| compound | symmetry | system | functional | remark | result | observed |
|---|---|---|---|---|---|---|
| boron nitride (BN) | P63/mmc | +2.4% biaxial strain in the (0001) plane | HSE03 | - | calculated band gap 4.4 eV | unstrained BN (hexagonal, P63/mmc): band gap = 5.9 eV |
| NiAs-type NiBi | P63/mmc | +2% uniaxial strain along [0001] | DFT-PBEsol | - | volume 19 Å³/atom | - |
| Ge2As2Te5 | P-3m1 | +0.8% biaxial strain in the (0001) plane | rSCAN | doubtful: the gap is so narrow that the bands may be inverted | hole mass (harmonic mean over directions) 0.103 m_e | - |
| SbVBi2I2 | P-6m2 | on the lattice of SbTaBi2I2 | PBE+D3(BJ) | - | density of states within about 0.2 eV of the Fermi level 0.844 states/eV per atom; spin polarisation near the Fermi level 3.61 %; largest spin moment on one atom 1.934 μB | - |